Calculated properties

| compound | symmetry | theory | 4p orbital population per Ga atom (occupied states) | centre of gravity of the occupied Ga 4p states with respect to the Fermi energy [eV] |
|---|---|---|---|---|
| Sc2Rh2Ga3 | No. 12 | r2SCAN | 2.3 | -3.36 |